Calculated properties

compound, space group, theory, result
RbCl4F, C2/c, r2SCAN+rVV10 shifted to the HSE06 gap, n(589 nm) at 33° from c 1.51; refractive index along the b axis at 589 nm 1.96; refractive index at 589 nm in a direction 39° from the a axis 2.04
lanthanum yttrium telluride LaY4Te5, Immm, r2SCAN+rVV10, cell volume per atom 29.9 Å³/atom